{"formula": "ScInGaAlAs4", "sg": "Pm", "xc": "DFT (PBEsol)", "formation energy [eV/atom]": -0.39}
{"formula": "MnP-type PdSi", "sg": "Pnma", "xc": "PET-OMat-S (machine-learned potential)", "formation energy [eV/atom]": -0.53, "expt.": "formation enthalpy = -57.7 kJ/mol (298 K)"}
{"formula": "Ti5Ni3Pd3Al", "sg": "Imm2", "xc": "DFT (PBEsol)", "formation energy [eV/atom]": -0.50}
{"formula": "Pt5Sn", "sg": "C2/m", "xc": "r2SCAN meta-GGA", "formation energy [eV/atom]": -0.23}
{"formula": "SnSiGeSe6", "sg": "C2", "xc": "r2SCAN meta-GGA", "formation energy [eV/atom]": -0.36}
{"formula": "In6P2As3Sb", "sg": "Pmm2", "xc": "LAK", "remark": "doubtful: it includes the strain energy of another functional's geometry", "formation energy [eV/atom]": -0.41}
{"formula": "Ba2SrIn2P4", "sg": "C2/m", "xc": "HSE06 hybrid DFT", "formation energy [eV/atom]": -0.91}
{"formula": "Nb6ZrV2Cr3", "sg": "Cmmm", "xc": "SOGGA11", "remark": "doubtful: it includes the strain energy of another functional's geometry", "formation energy [eV/atom]": 0.10}